Formula  Method  Remark  ΔE_seg (reference: most stable solute site in bulk Au, negative = segregation favored) [eV]
Cr diffusion along the Σ9 (221)[1-10] STGB in fcc Au  PBEsol  the same calculation in r2SCAN missed its lab check  0.00